{"compound": "trigonal K2Pb2Ge2O7", "space_group": "P-3", "method": "DFT-r2SCAN", "V/N [A^3/atom]": 17.6}